* W2Mo5 in #139: DFT (LDA) (remark: doubtful) density of states within about 0.2 eV of the Fermi level 0.552 states/eV per atom